formula	space group	case	functional	remark	formation energy [eV]
MgZn7S8	P3m1	point defect Mg_{Zn}[0] (site 1 of 3), supercell size: 32 atoms, reference: pure elements	PBEsol	-	-1.09
WMo3N2	P-4m2	point defect V_{Mo}[0] (site 3 of 3), supercell size: 24 atoms, reference: pure elements	PBEsol	-	1.32
Pb3Zr2TiO9	P3m1	point defect Li_{i}[0], supercell size: 30 atoms, reference: pure elements	r2SCAN	-	0.09
kingstonite (Rh3S4)	C2/m	point defect V_{Rh}[0] (site 2 of 4), S-rich case, periodic cell with 42 atoms	PBEsol	-	1.71
Zr2AgIn	I4/mmm	point defect V_{Ag}[0], supercell size: 32 atoms, reference: pure elements	PET-OMat-S (machine-learned potential)	-	1.58
Ta4Nb2C3	P31m	point defect Ta_{Nb}[0], supercell size: 27 atoms, reference: pure elements	r2SCAN+SOC	doubtful: it includes the strain energy of another functional's geometry	-0.19
Zr10Ga3Sb3	P-62m	point defect V_{Zr}[0] (8-fold site), supercell size: 32 atoms, reference: pure elements	MACE-MPA-0 (machine-learned potential)	-	1.84
Sn4Ge4SSe7	Pm	point defect V_{Ge}[0] (site 3 of 3), supercell size: 32 atoms, reference: pure elements	LDA	-	1.33
RbK2Cu3As2	R-3m	neutral As vacancy, 32-atom cell, from the pure elements	MACE-MPA-0 (machine-learned potential)	-	2.58
Ni2Al9	P21/c	point defect V_{Al}[0] (site 5 of 5), Al-rich case, periodic cell with 44 atoms	SG4	doubtful: it includes the strain energy of another functional's geometry	1.33
BeZnSe2	Cm	neutral Cu interstitial, 32-atom cell, from the pure elements	r2SCAN+D4	doubtful: it includes the strain energy of another functional's geometry	3.36
Ga5Al3Sb8	Cm	point defect V_{Sb}[0] (site 7 of 8), supercell size: 48 atoms, reference: pure elements	r2SCAN	doubtful	3.33